DFT results

r2SCAN with the RPA's correction run on BiCuO3 (#161), neutral vacancy on the O sublattice (V_O) finished: energy of a vacancy of O with the RPA's correction = 0.35 eV
r2SCAN with the RPA's correction run on Sr2HfTiO6 (#14), neutral vacancy on the O sublattice (V_O) finished: energy of a vacancy of O with the RPA's correction = 6.87 eV
r2SCAN with the RPA's correction run on calcite-type InBO3 (#167), neutral vacancy on the O sublattice (V_O) finished: energy of a vacancy of O with the RPA's correction = 6.10 eV
r2SCAN with the RPA's correction run on Sr2TiGeO6 (#225), neutral vacancy on the O sublattice (V_O) finished: energy of a vacancy of O with the RPA's correction = 5.21 eV